Simulation summary

Formula, Space group, Theory, Average interband contribution to Im(ε) in the 800–2500 nm range
AuZnAl4, P4/mmm, DFT-r2SCAN, 24
IrZn2Ga, P63/mmc, DFT-r2SCAN, 25
NbPd9Bi2, P4/mmm, DFT-r2SCAN, 45
TiRhPdGa, I-4m2, DFT-r2SCAN, 31
CaLa2Pd2, P4/mbm, DFT-r2SCAN, 36
PdAu4Zn, C2/m, DFT-r2SCAN, 16
Ba2AuSi, Cmcm, DFT-r2SCAN, 18
TiCrP, P-62m, DFT-r2SCAN, 31
Y3ScRu4, P4/mmm, DFT-r2SCAN, 11
Mg12RuIn6, R-3, DFT-r2SCAN, 75
Ni4Pd5Cu, P4/mmm, DFT-r2SCAN, 39
HfZr2, P-62m, DFT-r2SCAN, 40
La2Pt4GaSb3, P-4m2, DFT-r2SCAN, 21
Ca2Rh3Ir3B4, P2/m, DFT-r2SCAN, 22
Co5Pt, P4/mmm, DFT-r2SCAN, 42
BaYPd2P2, P-3m1, DFT-r2SCAN, 11